Simulation summary

## imidazole adsorbed on amorphous SiO2 with 2.1 OSiMe3 and 2.1 OH per nm², molecularly adsorbed at 0.69 per nm²
HSE06-D3//r2SCAN+rVV10 results
remark: not checked against measurements; distant slab atoms move, so it may depend on the cell's size; one small patch, and a learned potential made the glass; the surface is metastable, as it has a lower form
energy of adsorption, negative when adsorption is favorable: -0.85 eV